DFT results

When InGaAlSb3 (Cmc21) is calculated with AM05, the calculated band gap is 0.2 eV.